Simulation summary

According to rSCAN, Sn3Si5C8 [P3m1] (at 1.5 GPa) has a density of states within about 0.4 eV of the Fermi level of 0.170 states/eV per atom. At the DFT (PBEsol) level, Ir2CoPt [P4mm, #99] (spins 90° spiral) shows a density of states within about 0.4 eV of the Fermi level of 1.288 states/eV per atom and a largest spin moment on one atom of 1.251 μB. According to PET-OMat-S (machine-learned potential), MnIrNiAl [Pmmm, #47] (remark: doubtful: it relaxed to a cell whose proportions differ from the given one's by over 8%) has a bulk modulus of 189 GPa. According to hybrid DFT (HSE06), Li2Ti7Nb6O30 [P3, #143] (-3% uniaxial strain along [1-100]) has a mean electron effective mass of 2.68 electron masses. According to MACE-MPA-0 (machine-learned potential), V2Pt3 [Immm] (+3% biaxial strain in the (100) plane, other dimensions held) has an energy relative to the unstrained cell of 40.26 meV/atom and a mean in-plane stress, positive in tension of 13.63 GPa. At the AM05 level, Pd3In2 [Fddd, #70] (remark: doubtful: it includes the strain energy of another functional's geometry) shows a formation energy of -0.32 eV per atom. According to DFT (r2SCAN), WMo4Si3 [I4/mcm] has a density of states within about 0.4 eV of the Fermi level of 0.617 states/eV per atom. According to MACE-MPA-0 (machine-learned potential), SiO2 [I41/amd] has a formation energy of -2.72 eV per atom. Experiment gives SiO2 (α) a formation enthalpy of -910.7 kJ/mol (single crystal, 298.15 K, calorimetry).